Computed values

## tetragonal AuLi2Sn2 (I4_1/amd)
r2SCAN meta-GGA results
shear modulus: 20 GPa
Young's modulus: 54 GPa

## hexagonal B2C2LiNa (P6_3/mmc)
r2SCAN meta-GGA results
shear modulus: 127 GPa
Young's modulus: 298 GPa

## cubic Au4Sc3Zr (Im-3m)
r2SCAN meta-GGA results
shear modulus: 38 GPa
Young's modulus: 104 GPa

## monoclinic Cl4MgNaRb (P2_1/c)
r2SCAN meta-GGA results
shear modulus: 12 GPa
Young's modulus: 32 GPa

## Zn4In2As3I5 (Cmm2)
r²SCAN+rVV10 results
shear modulus: 14 GPa
Young's modulus: 35 GPa

## SrAl3 (Cmcm)
r2SCAN meta-GGA results
shear modulus: 33 GPa
Young's modulus: 82 GPa

## monoclinic F3LiMn (Cc)
r²SCAN+U results
shear modulus: 28 GPa
Young's modulus: 73 GPa

## cubic Ru4Sb12Th (Im-3)
r2SCAN meta-GGA results
shear modulus: 67 GPa
Young's modulus: 166 GPa

## Tm5S7 (C2/m)
r²SCAN+rVV10 results
shear modulus: 47 GPa
Young's modulus: 121 GPa

## orthorhombic Ge6La2Ni (Cmce)
r2SCAN meta-GGA results
shear modulus: 62 GPa
Young's modulus: 151 GPa

## rhombohedral Cs7In5Tl6 (R3c)
r²SCAN+rVV10 results
shear modulus: 5 GPa
Young's modulus: 14 GPa

## rhombohedral AlIr3Th2 (R-3m)
r2SCAN meta-GGA results
shear modulus: 48 GPa
Young's modulus: 132 GPa